{"compound": "C6H6N2OS2", "space_group": "P21", "method": "r²SCAN+D3(BJ)", "longest H bond length in the first coordination shell [Å]": 1.084}